Si: the Si(001) surface with 1 Ge, 1 O, 1 Si and 3 H added, structure 51b20d by PBEsol → relative energy (starting structure = 0) -0.50 eV